DFT results

Ti2Co2Cu (P4/mbm), (100) surface, 10.0 Å film; r2SCAN+rVV10; density of states N(E) averaged over approximately E_F ± 0.2 eV: 0.867 states/eV per atom
Y3Pt2Ga4 intermetallic (C2/m, no. 12), (110) face, 7.9 Å film; r2SCAN; density of states N(E) averaged over approximately E_F ± 0.2 eV: 0.565 states/eV per atom
TiGa (I41/amd), (001) surface, 19.2 Å film; PBEsol; density of states N(E) averaged over approximately E_F ± 0.2 eV: 0.690 states/eV per atom
Sc2TiNbGe2 (P-4m2), (001) surface, 22.0 Å film; HSE06; density of states N(E) averaged over approximately E_F ± 0.2 eV: 0.482 states/eV per atom